{"compound": "H interstitial near the amorphous Y₂O₃/amorphous SiO₂ interface", "system": "3.8 Å into the amorphous Y2O3 from interface 1, bonded to 1 O at charge +2, bonded to 3 Y at charge -1", "method": "HSE06", "remark": "one site in one model; the H stays a proton, with its electrons on the stack's own atoms; this method missed its lab check", "Fermi contact coupling of 89Y at the atom carrying the most spin, charge state 0 [MHz]": -68.9}